First-principles data

With revPBE+D3, we obtain for Fe4O5 [Cmcm] (remark: D3 may have made this false; in its own antiferromagnetic order) a magnetization M of 0.0 Bohr magnetons per atom.

With vdW-DF3-opt2, we obtain for alpha-titanium sesquioxide an E_form of -3.1 eV per atom. Experimentally, it has a formation enthalpy of -1520.9 kJ/mol (β, 298 K).